Within r2SCAN+rVV10, vacancy-compensated Yb-doped HfO2 (monoclinic, P21/c) with 18.8% Yb on cation sites and 4.69% vacancies on O sites (σ = 0, single SQS configuration, Hf26Yb6O61) is found to have a mean Bader charge on Yb atoms of 2.21 e, a mean Bader charge on Hf atoms of 2.71 e and a mean Bader charge on O atoms of -1.37 e.